{"compound": "a 3-atom Nb cluster on bare MgO(100)", "system": "lowest flat-lying form", "method": "r²SCAN+rVV10", "smallest Nb-Nb separation within the cluster [Å]": 2.31, "minimum distance to surface O atoms [Å]": 2.25, "Bader net charge on the supported cluster (positive = electron-deficient) [e]": -0.06, "μ_spin(cluster), Hirshfeld [Bohr magnetons]": 2.7, "binding energy of the cluster to the surface, relative to the free cluster in the same frozen geometry (positive if bound) [eV]": 3.56}
{"compound": "Nb_5 on clean ZrN(100)", "system": "most stable flat-lying geometry", "method": "r²SCAN+rVV10", "smallest Nb-Nb separation within the cluster [Å]": 2.54, "minimum distance to surface N atoms [Å]": 2.04, "Bader net charge on the supported cluster (positive = electron-deficient) [e]": 0.15, "μ_spin(cluster), Hirshfeld [Bohr magnetons]": 3.4, "binding energy of the cluster to the surface, relative to the free cluster in the same frozen geometry (positive if bound) [eV]": 16.11}
{"compound": "Nb_6 cluster on 1L-MoTe2", "system": "minimum-energy piled-up or vertical arrangement", "method": "r²SCAN+rVV10", "smallest Nb-Nb separation within the cluster [Å]": 2.58, "minimum distance to surface Te atoms [Å]": 2.72, "Bader net charge on the supported cluster (positive = electron-deficient) [e]": 1.45, "μ_spin(cluster), Hirshfeld [Bohr magnetons]": 1.5, "binding energy of the cluster to the surface, relative to the free cluster in the same frozen geometry (positive if bound) [eV]": 6.30}
{"compound": "Nb_3 on clean RuAl(110)", "system": "most stable flat-lying geometry", "method": "DFT (PBEsol)", "smallest Nb-Nb separation within the cluster [Å]": 2.49, "minimum distance to surface Ru atoms [Å]": 2.36, "Bader net charge on the supported cluster (positive = electron-deficient) [e]": 0.80, "μ_spin(cluster), Hirshfeld [Bohr magnetons]": 0.0, "binding energy of the cluster to the surface, relative to the free cluster in the same frozen geometry (positive if bound) [eV]": 13.56}